Compound, Space group, System, Functional, Remark, Result, experiment
CoOsSiP₇ (110), "Pc, No. 7", non-spin-polarized, r²SCAN, may be polar, surface energy 1.41 J/m², -
BaCu2GeS4, P3121, -, r²SCAN, -, bulk elastic modulus 63 GPa, -
Ni7Cu4Sn3Sb5, Amm2, -, r²SCAN, -, bulk elastic modulus 121 GPa, -
KLa₂AgTe₄, "P2/m, No. 10", -, r2SCAN+rVV10, -, volume 35.9 Å^3/atom, -
Li₂Y₃Au₃, "P6₃/mcm, No. 193", -, r²SCAN, +2.58 eV and +2.62 eV on other faces, r2SCAN adsorption energy of H relative to that of S 2.04 eV, -
CrB-type ZrAl, Cmcm, -, r²SCAN, -, formation enthalpy -0.52 eV atom⁻¹, "formation enthalpy -85 kJ/mol, or -0.44 eV/atom"
PdRhO4, P2/m, -, r²SCAN, -, formation enthalpy -0.69 eV atom⁻¹, -
ZnAlPS, "Pmc2₁, No. 26", -, r²SCAN, -, magnetic moment per atom 0.00 Bohr magnetons per atom, -
Na₂Li₂BaMo₃O₁₂, "I4₁/acd, No. 142", non-spin-polarized, r²SCAN, -, volume 14.1 Å^3/atom, -
BC₂N, "Pmm2, No. 25", -, r2SCAN+rVV10, -, magnetic moment per atom 0.00 Bohr magnetons per atom, -
TaRu₃ (211), "Pm3̄m, No. 221", -, r²SCAN, -, electron work function 4.42 eV, -
MgCdPN₃, "Pna2₁, No. 33", -, r²SCAN, -, shear modulus μ 80 GPa; Young's modulus 207 GPa, -
TiRe₂₄Ga₄, "I4̄3m, No. 217", -, r²SCAN, -, shear modulus μ 80 GPa; Young's modulus 222 GPa, -
SrLaNiCu₂, "Cmcm, No. 63", -, r²SCAN, -, computed band-gap energy 0.00 eV, -
BaIrSi₃, "I4mm, No. 107", -, r²SCAN, -, formation enthalpy -0.56 eV atom⁻¹, -
Pr₂PtS₅, "Pbam, No. 55", -, r²SCAN, 4f moments left out, magnetic moment per atom 0.00 Bohr magnetons per atom, -
Ba2Ca13Ti15Tc2O48, P1, -, r²SCAN, the magnetic order is undecided, magnetic moment per atom 0.03 Bohr magnetons per atom, -
TiTa₆Fe₆ (0001), "R3̄m, No. 166", -, r²SCAN, -, r2SCAN energy change on adsorption of CH₄ without dissociation -0.17 eV, -
NiPdP₄, "P1̄, No. 2", -, r2SCAN+D4, -, volume 15.6 Å^3/atom, -
NaLi₁₅O₈, "R3m, No. 160", -, r²SCAN, -, formation enthalpy -1.92 eV atom⁻¹, -
LiMg2CdAlS5, C2, (101) surface, r2SCAN+rVV10, -, IP 6.52 eV, -
CuPSe2, Pbcn, -, r2SCAN+rVV10, -, magnetic moment per atom 0.00 Bohr magnetons per atom, -
PtAg2S, Cmcm, -, r²SCAN, -, formation enthalpy -0.15 eV atom⁻¹, -
PrPtSb, "P6̄m2, No. 187", -, r²SCAN, -, bulk elastic modulus 98 GPa, -